Computed values

formula & system & method & remark & bond dissociation energy at 0 K [eV] \\
\hline
reaction Y(NH$_2$)$_3$(g) → Y(NH$_2$)$_2$(g) + NH$_2$(g) & - & CCSD(T)//ωB97X-D3(BJ) & not checked against measurements & 4.18 \\
reaction C$_2$H$_3$(g) → CH$_2$C(g) + H(g) & parent molecule: vinyl radical & r2SCAN-D4//ωB97X-D3(BJ) & not checked against measurements & 3.65 \\